DFT results

crystal; space group; system; theory; result; expt.
Cd3HgSeTe3; R3m; -; Stillinger-Weber (force field); V/N 32.3 Å3/atom; -
L12 PtCu3; -; -; r2SCAN meta-GGA; "a-axis lattice constant 3.684 Å; density 12.81 g cm⁻³; average distance from each atom to its closest neighbor 2.605 Å; min. Cu–1NN distance 2.605 Å; maximum distance from Cu to its first-shell neighbors 2.605 Å"; a = 3.682 Å (ordered Cu3Au type)
C1 Ge3 Si6; Cm, monoclinic; -3% uniaxial strain along [001]; HISS; V/N 18.1 Å3/atom; -
C1 Ga4 O4; I-4, tetragonal; -; HSE06 hybrid DFT; calculated bandgap energy 3.53 eV; -